{"formula": "Ir(acac)(CO)2* → Ir(CO)2* + acac* on Ir(211)/CO (7.7 CO per nm²)", "case": "1.82 nm² cell, acac: acetylacetonate", "xc": "optB88-vdW//rev-vdW-DF2", "remark": "the same calculation in rev-vdW-DF2 missed its lab check on clean surfaces' barriers; an adsorbed state may be short-lived; it may split as it lands", "activation barrier relative to the adsorbed reactant [eV]": 0.19}
{"formula": "loss of one H atom from adsorbed CH3OH to the Ru(10-15) surface, leaving CH3O* and H*, at an oxygen precoverage of 8.9 atoms per nm²", "case": "1.35 nm² surface supercell", "xc": "rev-vdW-DF2", "remark": "this method missed its lab check on clean surfaces' barriers; the layer rearranges into a higher form than its reference, and a lower one may exist; the search may have missed a lower arrangement of the layer", "activation barrier relative to the adsorbed reactant [eV]": 1.40, "reverse activation energy relative to the separately adsorbed products [eV]": 1.09, "change in transition-state energy from the clean surface, with both energies relative to the gas [eV]": 0.91}